{"compound": "MgCd₂S₃", "space_group": "P3m1", "system": "Al(Cd) defect (site 4 of 4), site fraction 1/12", "method": "PBEsol+D3(BJ)", "remark": "doubtful: it includes the strain energy of another functional's geometry", "substitution energy [eV]": 0.11}